Simulation summary

Ti4C3N (space group Pm-3m) was studied in PBEsol, where its compression modulus equals 278 GPa.
Within mBJ, wurtzite zinc monoselenide (space group P6₃mc) is found to have a calculated E_gap of 2.87 eV. When it is measured, the band gap is 2.8 eV (wurtzite).